[harmonic transition-state theory on rev-vdW-DF2] reaction Mo(CH2CHCH2)Cp(CO)2* → Mo(CH2CHCH2)Cp(CO)* + CO* on Mo(110) precovered with 11.4 H per nm², cell cross-section 1.75 nm^2 (remark: this method missed its lab check on clean surfaces' barriers; no saddle, as the path falls straight to the products; may be too fast, as any rise to the separated fragments isn't counted): log10 γ (reaction probability per gas-phase collision with the surface, no blocking by the layer, 300 °C) = 0.0
[harmonic transition-state theory on r2SCAN+rVV10//rev-vdW-DF2] HCOOH(ads) → COOH(ads) + H(ads) on Ru(0001) at a PhEt precoverage of 1.3 nm⁻², 1.59 nm² cell, PhEt: ethylbenzene (remark: the same calculation in rev-vdW-DF2 missed its lab check on clean surfaces' barriers; any barrier to entering the layer is left out): log10 γ (reaction probability per gas-phase collision with the surface, no blocking by the layer, 300 °C) = 0.0
[harmonic transition-state theory on rev-vdW-DF2] CH3OH* → CH2OH* + H* on Rh(111) already carrying 3.0 × 10¹⁴ CH2CHCH2/cm², cell cross-section 1.01 nm^2 (remark: this method missed its lab check on clean surfaces' barriers; any barrier to entering the layer is left out): log10 γ (reaction probability per gas-phase collision with the surface, no blocking by the layer, 300 °C) = -4.6
[harmonic transition-state theory on RPBE//rev-vdW-DF2] surface reaction HCl(ads) → Cl(ads) + H(ads) on tetragonal MoSi2(112) (Si-terminated, F precoverage 9.7 nm⁻²), cell cross-section 1.24 nm^2 (remark: the surface itself rearranges; may include a further rebuilding of the surface; any barrier to entering the layer is left out): log10 γ (reaction probability per gas-phase collision with the surface, no blocking by the layer, 300 °C) = -9.5
[harmonic transition-state theory on optB88-vdW//rev-vdW-DF2] surface reaction CH3OH_ads → CH3_ads + OH_ads on Ir(111) with a F precoverage of 13.6 × 10¹⁴ atoms/cm², cell cross-section 1.03 nm^2 (remark: the same calculation in rev-vdW-DF2 missed its lab check on clean surfaces' barriers; any barrier to entering the layer is left out; only an estimate, as no saddle converged): log10 γ (reaction probability per gas-phase collision with the surface, no blocking by the layer, 300 °C) = 0.0